Calculated properties

Ga_Al in sodium aluminum silicide (NaAlSi) in No. 129 (1 in 8) was studied in GGA-PBEsol, where its energy of substitution equals 0.20 eV.

zirconium tungsten nitride (ZrWN2) in No. 174 was studied in PET-MAD-S 1.6 (machine-learned potential), where its C44 equals 170.4 GPa and its ν_H equals 0.273.

Within GGA-PBE, the (110) surface of SnSi2 in Imma (5.8 Å film, hydrogen-capped) is found to have a slab thickness between the outermost non-H nuclei of 5.241 angstrom and a shortest distance between non-H atoms of 2.352 angstrom.

Within PET-OMat-S (machine-learned potential), a (110)-oriented 3C-AlN surface (13.9 Å film) is found to have a γ_surf of 2.28 J m⁻².

a (11-20)-oriented Al2NP surface in No. 156 (5.2 Å film) was studied in HSE, where its calculated band gap equals 2.28 eV.

Neutral V_Ti in ordered Zr0.5Ti0.5S2 in No. 164 (24-atom cell) was studied in vdW-DF-C09 (remark: doubtful: the moment doesn't fit the electron count, so bands are partly filled on this k-mesh), where its total magnetic moment per cell equals 0.951 Bohr magnetons and its largest local magnetic moment (spin contribution) equals 0.147 Bohr magnetons.

a (100)-oriented monoclinic NaNiO2 surface (7.5 Å film) was studied in optB88-vdW (remark: doubtful: the cells may differ in a second way, such as a distortion that only some of them made, so their differences needn't come from the stated change), where its workfunction equals 5.89 eV.

a (001)-oriented ordered Ge0.5Si0.5O2 surface in No. 5 (6.3 Å film) was studied in GGA-PBE, where its E_vac − E_VBM equals 8.04 eV.

Within GGA-PBE, a (110)-oriented slab of intermetallic AuIn (about 8 Å thick, with Ag for the outermost Au) is found to have a workfunction of 4.22 eV.

Within GGA-PBE, the (11-20) facet of thallium bismuth selenide (TlBiSe2) in No. 166 (8.6 Å film) is found to have a mean nearest-neighbour (NN) spacing of 2.851 angstrom, a slab thickness between the outermost nuclei of 6.764 angstrom and a shortest interatomic distance d_min of 2.718 angstrom.

Within HSE, Pb2HfTiO6 in Cm is found to have a calculated widest DOS gap near the Fermi level E_F of 3.627 eV and a calculated ε(lowest unoccupied) − ε(highest occupied) of 3.627 eV.

The (10-10) surface of SnGe in P63/mmc (17.8 Å film) was studied in LDA (remark: doubtful: it includes the strain energy of another functional's geometry), where its γ_surf equals 0.49 J m⁻².

Sn substituting for Bi in BiTaS4 in P-6m2 (1 in 4) was studied in PBE+D3(BJ), where its DOS within ~0.4 eV of E_F equals 0.599 states/eV per atom.

intermetallic FePd in No. 166 was studied in MEAM (force field), where its frequency of the lowest Γ-point optical mode (negative values denote imaginary frequencies) equals 90.83 cm-1.

Within optB88-vdW, a (110)-oriented slab of intermetallic BeNi (about 11 Å thick, with Zn for the outermost Be) is found to have a workfunction of 4.71 eV.

Within GGA-PBEsol, a neutral O vacancy (4-fold site) in HfZr2TiO8 in I-4 (24-atom cell) is found to have a calculated widest DOS gap near the Fermi level E_F of 2.534 eV and a calculated ε(lowest unoccupied) − ε(highest occupied) of 0.533 eV.